compound	symmetry	system	theory	remark	result
aqueous half-reaction [VOCl2(OH)(H2O)2] + H⁺ + e⁻ ⇌ [VOCl2(H2O)3]	-	-	r2SCAN-D4/SMD//B3LYP-D4 with 12 explicit outer waters	the method's mean absolute error on like measurements is 0.30 V; a species may have a lower form	standard reduction potential vs SHE 0.75 V
cubic GaAs	#216	Cr on Ga's site at the Ga core of the 90° Shockley partial, Burgers vector 1/6⟨112⟩, line along ⟨110⟩, glide plane (111), core structure: glide set, with the double-period reconstruction, one defect per 16.0 Å of line	dielectric-dependent r2SCAN hybrid on r2SCAN geometries	the same calculation in r2SCAN missed its lab check in Si; includes the potential of a charged line, which depends on the cell	binding energy to the dislocation (positive if they attract, Fermi level at mid-gap, charge +1 at the core and -1 in the bulk) 0.66 eV
bond scission in (CH3)3CN* giving CH3C(CH2)(CH3)N* + H* on Si-terminated tetragonal MoSi2(112) after adsorption of an additional 16.9 Si atoms nm⁻²	-	1.24 nm² cell	optB88-vdW//rev-vdW-DF2	the same calculation in rev-vdW-DF2 missed its lab check on clean surfaces' barriers; the surface itself rearranges; the layer rearranges into a lower form than its reference; the layer has a lower arrangement that the search missed; counts from the reactant's rearranged layer	activation barrier from the adsorbed reactant 1.98 eV; reverse activation barrier from the separately adsorbed products 2.68 eV
RuO(OH) + H → RuO + H2O reaction with all species adsorbed on Ru(10-15)	-	-	harmonic transition-state theory on rev-vdW-DF2	this method missed its lab check on barriers	log10 of the forward rate constant in s⁻¹ (200 °C, per site at unit coverages) -1.7; log10 of the forward rate constant in s⁻¹ (300 °C, per site at unit coverages) 1.0; log10 of the forward rate constant in s⁻¹ (400 °C, per site at unit coverages) 2.9; log10 of the backward rate constant in s⁻¹ (300 °C, per site at unit coverages) 4.2
beta-Ga2O3	#12	Ni dopant on a Ga site, charge -1, spin 1, on the Ga site with 6 O at a mean 2.00 Å, about Cs symmetry, nucleus: O with 3 Ga at 1.84 to 2.03 Å and 1 Ni at 2.06 Å, 2.06 Å from the atom with the most spin	r2SCAN on HSE06 geometries	-	quadrupole coupling eQVzz/h of ¹⁷O -2.95 MHz; net spin on the atom (in its Voronoi cell) 0.048 electrons
a shorted capacitor of polar (Pca21) Hf0.5Zr0.5O2 (001) between Ti-ended TiN(111) electrodes	-	6 cation planes thick, ordered alloy, rock-salt TiN strained to fit the film, abrupt single-domain model, polarization counted from cubic fluorite, at the interface that the polarization points toward	r2SCAN+rVV10	not checked against measurements; the film became distorted at an interface; the film reconstructed here	distance from the film's outermost cations to the electrode's first plane 2.64 Å; buckling of the electrode's first plane 0.21 Å; Bader charge of the nearer half of the electrode 5.90 e/nm²; mean Bader charge of the film's outermost O -1.41 e; greatest height of the film's O beyond its outermost cations 1.55 Å
gas-phase reaction Si(CH3)3(N(CH3)2) + cyclo[NHSiH2NHSiH2] → Si(CH3)3(NHSiH2NHSiH2N(CH3)2)	-	second reactant: a molecular model of a silazane ring of two Si; surface modeled: silicon nitride	transition-state theory with Eckart tunneling on r2SCAN-D4//ωB97X-D3(BJ)	not checked against measurements; a structure keeps a stray imaginary mode	log10 of the rate constant in cm³ molecule⁻¹ s⁻¹ (100 °C, high-pressure limit) -23.9; log10 of the rate constant in cm³ molecule⁻¹ s⁻¹ (200 °C, high-pressure limit) -22.5; log10 of the rate constant in cm³ molecule⁻¹ s⁻¹ (300 °C, high-pressure limit) -21.5; log10 of the rate constant in cm³ molecule⁻¹ s⁻¹ (400 °C, high-pressure limit) -20.8
4H-SiC	-	Mn dopant on a C site, 4H polytype, quasi-cubic (k) C site, charge +2, 3 unpaired electrons, Mn relaxed off the site, like an interstitial beside a vacancy, no free-carrier scattering, 1e20 defects/cm³, averaged over directions	r2SCAN + T-matrix and Boltzmann transport	this method missed its lab check on dopants that give free carriers; the defect's scattering is probably a little low; leaves out scattering by the defect's spin or reorientation	reduction of the lattice thermal conductivity at 300 K 66 %; added thermal resistivity at 300 K 4.6 m K/kW
bare w-ZnO(10-10)	-	N atom (in C9H24HfN3; bonded to 2 C and Hf) of the adsorbed product of the step Hf(NEtMe)4 → Hf(NEtMe)3* + NEtMe*, coverage 0.75 per nm²	HSE06 ΔSCF on r2SCAN+rVV10 geometries	not checked against measurements; the product may have lower forms	core-level N 1s binding-energy shift (relative to N bonded to 2 C and Hf in gaseous Hf(NEtMe)4) 0.02 eV
organosilicate glass (SiCOH) with one methyl group to three Si (modelled as Si30C10O55H30)	-	one Ne atom, at one cell's bottleneck, in a ring of 11 Si and 11 O atoms, centred 1.74 Å from the nearest atom of the undisturbed glass, closest contact Ne to H 2.16 Å	r2SCAN on r2SCAN+rVV10 geometries	not checked against measurements; the glass is a bond-switching model	barrier to permeation (highest point of the easiest path through the glass, relative to the free gas) 0.36 eV; barrier to diffusion (highest point of the easiest path through the glass, relative to the lowest site) 0.41 eV
β-Si3N4(0001) with 6.0 NH2 and 6.0 NH per nm²	-	reaction N-H* + WF6 → N-WF5* + HF (first ligand exchange), 1.50 nm² cell	HSE06-D3(BJ)//r2SCAN+rVV10	not checked against measurements; other bonds change too	adsorption energy before reaction (negative if bound) -1.08 eV; reaction energy (from the separated reactants to the separated products) -1.00 eV; reaction energy (from the separated reactants to the adsorbed products, before desorption) -0.88 eV; desorption energy of the gaseous product -0.12 eV
monoclinic HfO2	-	Na dopant on a Hf site, net spin 1 μB at charge 0 and 0 μB at charge -1, in a metastable form at charge 0	HISS	the host also self-traps holes; such values missed their lab check	vertical emission energy if radiative (hole capture at charge -1) 0.10 eV; vertical photoionization energy (hole release from charge 0) 3.25 eV